First-principles data

A sheet of CdZnCl2Br2 [Cm] (1 layer) was studied in PBE+D3(BJ), where its CBM depth below vacuum equals 3.70 eV.